{"formula": "H-decorated O dangling bond at an Hf–O–Hf site near the interface of monolayer WSe2 capped with amorphous HfO2", "case": "1.6 Å into the a-HfO2 from interface 1", "xc": "HSE06+D3(BJ)", "remark": "one site in one model; a lower structure may be missing; not checked against measurements", "binding energy (positive if bound) relative to interstitial H 5.3 Å into the amorphous HfO2 (Fermi level at the VBM of monolayer WSe2) [eV]": 1.25, "binding energy (positive if bound) relative to interstitial H 5.3 Å into the amorphous HfO2 (Fermi level at mid-gap of monolayer WSe2) [eV]": 1.25, "binding energy (positive if bound) relative to interstitial H 5.3 Å into the amorphous HfO2 (Fermi level at the CBM of monolayer WSe2) [eV]": 0.78}